Calculated properties

Formula & Symmetry & System & Theory & Remark & Result \\
\hline
Mn3VCr3Ru & No. 47 & - & r2SCAN & doubtful: the cell and its end members may not have kept one structure & mixing enthalpy with respect to Pmmm V4Cr3Ru and Pmmm Mn4Cr3Ru -7.637 meV per atom \\
Pt2CuAl & No. 123 & point defect Hg_Al, 1 in 8 & HSE06 & - & substitutional energy 2.67 eV \\